{"formula": "wurtzite aluminum nitride", "sg": "P6_3mc, no. 186", "case": "Sc_Al–N_i pair, charge 0, spin 1/2, about Cs symmetry, nucleus: Al with 4 N at 1.81 to 1.87 Å, 1.81 Å from the atom with the most spin, mean of 2 alike", "xc": "HSE", "remark": "the isotropic part lacks core polarization", "a_iso(²⁷Al) [MHz]": 40.6, "b(²⁷Al) = (A∥ − A_iso)/2 [MHz]": 6.19}
{"formula": "α-aluminium oxide", "case": "Zr_Al–H_i pair, charge -1, spin 1/2, about C1 symmetry, nucleus: Al with 6 O at 1.83 to 1.98 Å, 3.66 Å from the atom with the most spin", "xc": "r2SCAN on HSE06 geometries", "remark": "the isotropic part lacks core polarization", "a_iso(²⁷Al) [MHz]": 11.0, "b(²⁷Al) = (A∥ − A_iso)/2 [MHz]": 0.64}